NO2 (P-1) by rVV10 (remark: doubtful) -> electron effective mass m* 1.83 m_0